DFT results

According to DFT-PBEsol, perovskite SrHfO3 with 1 In for Hf and 1 Nb for Hf in 8 formula units (lowest arrangement found, stress-free, space group P-1) (remark: not checked against measurements) has a lowest Γ-point optical phonon frequency (40-atom cell, no LO-TO splitting) of 64 1/cm and a maximum optical phonon frequency at Γ (40-atom cell, LO–TO splitting neglected) of 804 1/cm. At the DFT-PBEsol level, perovskite BaTiO3 with 1 Mg for Ti and 2 Nb for Ti in 8 formula units (lowest arrangement found, stress-free, space group Cm) (remark: not checked against measurements) shows a lowest Γ-point optical phonon frequency (40-atom cell, no LO-TO splitting) of 89 1/cm and a maximum optical phonon frequency at Γ (40-atom cell, LO–TO splitting neglected) of 788 1/cm.